crystal & symmetry & case & method & remark & result \\
\hline
CaTiN2 & R-3m & - & WC & - & DOS near E$_F$ (about ±0.2 eV) 0.027 states/eV per atom \\
ordered Zr$_{0.5}$Ti$_{0.5}$MoSi$_2$ & Pm, no. 6 & - & HISS & - & DOS near E$_F$ (about ±0.2 eV) 0.205 states/eV per atom \\
Co$_2$NiSi$_2$ & P3m1, no. 156 & - & HSE & - & DOS near E$_F$ (about ±0.2 eV) 0.249 states/eV per atom; polycrystalline shear modulus in the Voigt-Reuss-Hill approximation 91.21 GPa; modulus of elasticity (Hill average) 240.3 GPa; elastic stiffness constant C$_{11}$ 368.0 GPa; elastic stiffness constant C$_{12}$ 211.3 GPa; elastic stiffness constant C$_{13}$ 90.23 GPa \\
TiIrCu2 & P4/mmm & - & rMS-RPBEl & - & DOS near E$_F$ (about ±0.2 eV) 0.833 states/eV per atom; average electron speed at the Fermi level 2.792 10⁵ m/s \\
Mg3Sc4Ta & P4/mmm & - & DFT-LDA & - & DOS near E$_F$ (about ±0.2 eV) 1.208 states/eV per atom \\
NiRhLu$_2$ & P4/mmm, no. 123 & - & r²SCAN & doubtful & DOS near E$_F$ (about ±0.2 eV) 0.453 states/eV per atom \\
V5Co & Cmmm & - & vdW-DF3-opt1 & - & DOS near E$_F$ (about ±0.2 eV) 0.991 states/eV per atom \\
GaCuPdLa & R3m, no. 160 & - & SG4 & - & DOS near E$_F$ (about ±0.2 eV) 0.682 states/eV per atom; average electron speed at the Fermi level 4.292 10⁵ m/s \\
B$_4$N$_2$PAs & P3m1, no. 156 & - & WC & - & DOS near E$_F$ (about ±0.2 eV) 0.064 states/eV per atom \\
Ga$_2$ZnAgSr & I-4m2, no. 119 & - & rVV10 & - & DOS near E$_F$ (about ±0.2 eV) 0.478 states/eV per atom \\
Al$_2$Ta$_3$Zr & Fmm2, no. 42 & at the lattice parameters of ZrTa$_3$Ga$_2$ & optB88-vdW & - & DOS near E$_F$ (about ±0.2 eV) 0.480 states/eV per atom \\
In2SnSTe2 & P3m1 & - & SG4 & - & DOS near E$_F$ (about ±0.2 eV) 0.438 states/eV per atom \\